We ran hybrid DFT (HSE06) on Mg4InAl3Cr4S16 in P2/m, No. 10 and found that its mass density is 3.13 g cm⁻³ and its formation energy ΔEcp relative to the most competing phases is 11 meV per atom.
When YPd2Si in Pnma is calculated with DFT (r2SCAN), the mass density is 7.82 g cm⁻³, the formation energy ΔEcp relative to the most competing phases is -12 meV per atom, the cohesion energy is 5.25 eV/atom and the density of states at the Fermi level is 0.36 per eV per atom.
When Sb3AsS6 in Cm, No. 8 (no spin) is calculated with r2SCAN+D4, the mass density is 4.29 g cm⁻³.
When La2Re2Si2C in C2/m, No. 12 is calculated with DFT (r2SCAN), the mass density is 8.78 g cm⁻³, the formation energy ΔEcp relative to the most competing phases is -47 meV per atom, the cohesion energy is 6.27 eV/atom and the density of states at the Fermi level is 0.54 per eV per atom.
We ran DFT (r2SCAN) on Ca3La2Zr3S12 in P-62m (no spin) and found that its mass density is 3.83 g cm⁻³ and its cohesion energy is 5.52 eV/atom.
When Co2GaGe in Fm-3m is calculated with DFT (r2SCAN), the mass density is 9.17 g cm⁻³, the formation energy ΔEcp relative to the most competing phases is 87 meV per atom, the cohesion energy is 4.10 eV/atom and the density of states at the Fermi level is 0.31 per eV per atom.
When Ac3InSe6 in Cmc21, No. 36 is calculated with r2SCAN+rVV10, the mass density is 6.45 g cm⁻³, the formation energy ΔEcp relative to the most competing phases is 24 meV per atom and the cohesion energy is 4.99 eV/atom.
We ran r2SCAN+D4 on Ta2MoTe6 in C2/m, No. 12 and found that its mass density is 8.25 g cm⁻³, its formation energy ΔEcp relative to the most competing phases is 20 meV per atom and its density of states at the Fermi level is 0.27 per eV per atom.
We ran PBE0 on Ca7ScF16 in Fm-3m and found that its mass density is 3.24 g cm⁻³ and its formation energy ΔEcp relative to the most competing phases is 35 meV per atom.
When Nb2CrB2 in P4/mbm, No. 127 is calculated with DFT (r2SCAN), the mass density is 7.54 g cm⁻³, the formation energy ΔEcp relative to the most competing phases is 23 meV per atom, the cohesion energy is 6.40 eV/atom and the density of states at the Fermi level is 0.27 per eV per atom.
When MgSb2O4 in P42/mbc, No. 135 is calculated with DFT (r2SCAN), the mass density is 5.11 g cm⁻³, the formation energy ΔEcp relative to the most competing phases is -53 meV per atom and the cohesion energy is 4.51 eV/atom. Measurements on MgSb2O4 (P42/mbc) find a density of 5.09 g/cm³.
We ran DFT (r2SCAN) on Sb3AsTe3 in R3m, No. 160 and found that its mass density is 6.21 g cm⁻³, its formation energy ΔEcp relative to the most competing phases is 35 meV per atom and its cohesion energy is 2.52 eV/atom.